First-principles data

amorphous SiO2 film surface with an areal OH density of 4.1/nm², reaction O-H* + Ru(EtCp)2 → O-Ru(EtCp)* + EtCpH (Ru(EtCp)2 = bis(ethylcyclopentadienyl)ruthenium) at a full inhibitor layer of (3-aminopropyl)triethoxysilane (bound by APTES + H* → SiC7H18NO2* + C2H6O; 1.4 per nm²), less one molecule per cell,, lateral cell area 1.45 nm², under 10 Pa of gas
functional: transition-state theory on r²SCAN+rVV10
remark: not checked against measurements; one patch of a glass that a learned potential made; the product can fall back, so it assumes a further step that takes 1 s; the slab has a lower form; with estimated vibrations
log10 of the net rate per site in s⁻¹ at 150 °C, ignoring competing reactions: -20.6
log10 of the net rate per site in s⁻¹ at 250 °C, ignoring competing reactions: -16.9
log10 of the net rate per site in s⁻¹ at 350 °C, ignoring competing reactions: -14.2